First-principles data

At the r²SCAN+SOC level, C substituting for P (next to 3 Mo and 3 Ta) in TaWMo2P4 (P3m1) (1 in 16) shows a DOS near E_F (about ±0.4 eV) of 0.370 states/eV per atom.
At the DFT-PBEsol level, tetragonal Sc4AsSe3 (I4/mmm) shows an E_f of -1.7 eV atom⁻¹.
According to DFT-HSE06, tetragonal AgAl3As2Se2 (P-4m2) has a calculated largest eigenvalue gap in the neighborhood of the Fermi level of 2.083 eV and a calculated gap between the highest occupied and lowest unoccupied levels of 2.083 eV.
According to DFT-r2SCAN, neutral Ru_Y (8-fold site) in tetragonal Y3Ru2Ni (P4/mmm) (24 atoms/cell) has an average outward breathing displacement of the defect's nearest neighbours of -0.256 Å and a largest atomic shift in the host crystal of 0.348 Å.
At the DFT-r2SCAN level, neutral P_Ga (site 2 of 4) in orthorhombic Ga4Al4P5As3 (Pmm2) (32 atoms/cell) shows an average outward breathing displacement of the defect's nearest neighbours of 0.022 Å and a largest atomic shift in the host crystal of 0.067 Å.
At the DFT-PBEsol level, neutral O_i in orthorhombic Nb2Rh3Ni3 (Pmmm) (32-atom simulation cell, with respect to the elemental phases) shows an E_form of 2.7 eV.
At the r²SCAN+SOC level, the (0001) surface of Rh2Pd (P-3m1) (6.6 Å film) shows a calculated electronic band gap of 0.0 eV.
At the DFT-PBEsol level, neutral Si_Zn (4-fold site) in orthorhombic MgZn3Si2O8 (Imm2) (28-atom simulation cell, with respect to the elemental phases) shows an E_form of 2.2 eV.
According to DFT-PBEsol, tetragonal V2PdAu5 (I4/mmm) (remark: doubtful: the cell and its end members may not have kept one structure) has an alloy formation enthalpy from the Pm-3m parent compounds VPd3 and VAu3 of 1.128 meV per atom.
At the MACE-MPA-0 (machine-learned potential) level, neutral V_Pt in tetragonal ZrMnPt2 (P4/mmm) (32-atom simulation cell, with respect to the elemental phases) shows an E_form of 2.7 eV.
According to DFT-PBEsol, As substituting for P in TiNi4P2 (P42/mnm) (1 in 8) has a ΔE_sub of 1.1 eV.
At the PET-OMAD-S (machine-learned potential) level, orthorhombic WPd5Pt3 (Imm2) shows a G_VRH of 81.50 GPa, a Young's modulus E in the Hill approximation of 219.0 GPa, a highest zone-center phonon frequency of the computed cell of 215.9 cm-1, an alloy formation enthalpy from the I4/mmm parent compounds WPt8 and WPd8 of -22.83 meV per atom, a VRH Poisson's ratio of 0.343 and a polycrystalline longitudinal sound velocity of 4.573 km/s.